Calculated properties

Q: What does LDA give for monoclinic Ga₅AlN₆ in #8?
A: The calculated E_g is 2.25 eV.